Task: estimate the r²SCAN result for SrAgF6 (space group R-3m).
Answer: field gradient Vzz (Ag) -0.26 ×10²¹ V/m², field gradient's asymmetry (Ag) 0.00, field gradient Vzz (Sr) -0.30 ×10²¹ V/m², field gradient's asymmetry (Sr) 0.00, quadrupole coupling size (Sr) 2.18 MHz and highest NQR line (Sr) 0.364 MHz

Task: estimate the HSE result for Cs$_{4}$CdBi$_{2}$ (space group R-3m).
Answer: computed least direct gap 1.19 eV, computed band gap with spin-orbit coupling 0.73 eV and computed least direct gap with spin-orbit coupling 0.73 eV

Q: What does r²SCAN give for AgZn$_{3}$Al$_{2}$ (space group Pmc2$_{1}$)?
A: The resistivity times mean free path along worst axis is 18.8 ×10⁻¹⁶ Ω m².

Q: What does r2SCAN+rVV10 give for AgAu$_{2}$GeSe$_{4}$ (space group I222)?
A: The formation energy is -0.08 eV/atom.

Task: estimate the r2SCAN+rVV10 result for K$_{2}$MgInCl$_{6}$ (space group R-3m).
Answer: band centre from the valence band top (filled shells, Cl 3p) -2.78 eV

Q: What does r²SCAN give for SrPtAu (space group Imma)?
A: The unscreened plasma energy of free electrons is 3.51 eV, the least unscreened plasma energy over polarisations is 3.31 eV, the lowest plasmon is 21.67 eV, the plasmonic quality −ε1/ε2 at 633 nm is 0.45, the sunlight absorbed by an opaque piece is 39 % and the daylight through a 10 nm film is 29 %.

Q: What does r2SCAN+rVV10 give for C16H12FeN6S4 (space group P21/c)?
A: The bulk over shear modulus is 1.90, the longitudinal sound speed is 3.84 km/s, the transverse sound speed is 2.13 km/s, the mean sound speed is 2.38 km/s, the Debye temperature is 309 K and the minimum lattice thermal conductivity is 0.86 W/(m K).

Q: What does HSE give for ZnSnTeO$_{6}$ (space group P-31c)?
A: The computed least direct gap is 2.52 eV, the computed band gap with spin-orbit coupling is 2.52 eV and the computed least direct gap with spin-orbit coupling is 2.52 eV.

Q: What does r2SCAN+rVV10 give for C$_{2}$H$_{8}$CaN$_{8}$O$_{6}$ (space group C2/c)?
A: The energy above hull is 331 meV/atom, the cohesive energy is 4.30 eV/atom and the density is 2.02 g/cm³.

Q: What does r²SCAN give for Sc5Si2Te (space group I4/mcm)?
A: The resistivity times mean free path along worst axis is 28.1 ×10⁻¹⁶ Ω m² and the spin polarisation of current is 6 %.

Task: estimate the r²SCAN result for ZrNbO$_{4}$ (space group Cmmm).
Answer: formation energy -3.16 eV/atom

Task: estimate the r²SCAN result for YPt7Si2 (space group I4/mmm).
Answer: nearest neighbours (Pt–Si) 2.44 Å and nearest neighbours (Y–Pt) 2.84 Å

Q: What does r2SCAN+U give for Ba$_{3}$CaMo$_{2}$O$_{9}$ (space group C2)?
A: The formation energy is -2.82 eV/atom.

Q: What does HSE give for KSbS$_{3}$ (space group P2$_{1}$)?
A: The computed least direct gap is 2.47 eV, the computed band gap with spin-orbit coupling is 2.40 eV and the computed least direct gap with spin-orbit coupling is 2.43 eV.

Q: What does r²SCAN give for Sr$_{2}$AlGe (space group P2$_{1}$/m)?
A: The interband ε2 (0.5 eV) is 3.6, the interband ε2 (0.75 eV) is 7.4, the interband ε2 (1 eV) is 9.5, the interband ε2 (1.25 eV) is 10, the interband ε2 (1.5 eV) is 13 and the interband ε2 (2 eV) is 15.

Q: What does r²SCAN give for VMnIrZn (space group F-43m)?
A: The formation energy is -0.33 eV/atom.